DFT results

compound	space group	theory	enthalpy of formation [eV per atom]
CeMn3Rh3As4	No. 187	r2SCAN	-0.7